Calculated properties

Formula; Space group; Functional; Result
Tl2Ti4O9; C2/m; HSE06; "calculated min. direct gap 4.20 eV; bandgap calculated with spin–orbit coupling (SOC) 3.89 eV"
Th2PoO6; Imm2; PBEsol; calculated min. direct gap 3.46 eV